crystal & case & method & remark & formation energy [eV] \\
\hline
zinc blende Si₀.₅Sn₀.₅ & neutral Sn vacancy defect (Vac_Sn), 32-atom host supercell, Sn-rich regime & RPBE & doubtful: it includes the strain energy of another functional's geometry & 2.74 \\